Simulation summary

With GGA-PBEsol, we obtain for Ge2BiSb3Se8 in Cm a volume per atom of 27 Å3/atom.